## N2H4(ads) on Mo(321)
detailed balance with unit sticking on r2SCAN+rVV10//rev-vdW-DF2 results
remark: the same calculation in rev-vdW-DF2 missed its lab check on binding energies
log10 of the desorption rate constant in s⁻¹ (200 °C): -4.2
log10 of the desorption rate constant in s⁻¹ (300 °C): -0.6
log10 of the desorption rate constant in s⁻¹ (400 °C): 1.9

## H2O(ads) on Ru(0001)
detailed balance with unit sticking on r2SCAN+rVV10//rev-vdW-DF2 results
remark: the same calculation in rev-vdW-DF2 missed its lab check on binding energies
log10 of the desorption rate constant in s⁻¹ (200 °C): 7.6
log10 of the desorption rate constant in s⁻¹ (300 °C): 8.8
log10 of the desorption rate constant in s⁻¹ (400 °C): 9.6